Calculated properties

tetragonal ScZrN2 [P4/mmm]; DFT-r2SCAN; N_3d(E_F) of Sc in states/(eV·Sc atom): 0.29; N_4d(E_F) of Zr in states/(eV·Zr atom): 0.40; N_2p(E_F) of N in states/(eV·N atom): 0.073